DFT results

Within GAM, AgAlO2 [P63/mmc] is found to have a min. optical phonon freq. at Γ (imag. as negative) of 47.75 cm⁻¹, a ⟨ε∞⟩ of 5.292, a n_avg (long-wavelength limit, mean over directions) of 2.300 and a birefringence Δn (ne − no) of 0.131.